r2SCAN meta-GGA run on Cu₄I₃Br (No. 121), (001) facet finished: E_surf = 0.1 J/m²
r2SCAN meta-GGA run on TiCr₃Al₂ (No. 164), (202̄1) facet finished: E_surf = 2.0 J/m²
GGA-PBEsol run on Sc₄MgMn (No. 216), (100) facet, no spin finished: E_surf = 1.2 J/m²
r2SCAN+rVV10 run on neodymium disulfide (NdS₂) (No. 14), (102̄) facet finished: E_surf = 0.9 J/m²